Calculations on the aqueous cleavage of the Si-F bond of Si(SiH3)3-F (a cluster model of silicon after a halogen's etch) by OH⁻ (6 further explicit waters, etchant at 1 mol/L, associative path) with ωB97M-V/C-PCM//B3LYP-D4 (remark: this method missed its lab check; rough, as its top isn't a saddle) yield a Gibbs energy barrier at 25 °C (largest rise from the reactants or any minimum reached first) of 20.9 kJ/mol and a log10 of the Eyring rate per bond in s⁻¹ (25 °C, 1 mol/L of etchant) of 9.1.